Calculated properties

hydroxylated monoclinic ZrO2(001) surface (7.5 bridging OH/nm²), surface Zr atom (bonded to 6 O, and to O of the adsorbate; 1.1 Å below the adsorbate-free surface's top heavy atom) beside the adsorbed product of the step O-H* + MoO2Cl2 → O-MoO2Cl* + HCl, at a coverage of 0.93/nm² / r2SCAN ΔSCF on r2SCAN+rVV10 geometries (remark: its lab check passed, but had no case like this; the product may have lower forms; less sure for a transition metal in a compound) / core-level Zr 3d5/2 binding-energy shift (relative to the substrate's own line): -0.11 eV / initial-state part of the Zr 3d5/2 shift (relative to the substrate's own line): -0.27 eV / final-state (screening) part of the Zr 3d5/2 shift (relative to the substrate's own line): 0.16 eV